Crystal, Symmetry, Theory, Remark, Energy of mixing from InNbO4 and YNbO4 in the P2/c structure [meV/atom]
YInNb2O8, P2, DFT-LDA, doubtful: it includes the strain energy of another functional's geometry, 26.64